Simulation summary

HSE06 gives orthorhombic La3Ag2NiGa2Sn [Amm2] (remark: doubtful) an alloy formation enthalpy from the P-62m parent compounds La3Ag2NiSn3 and La3Ag2NiGa3 of -3.400 meV atom⁻¹.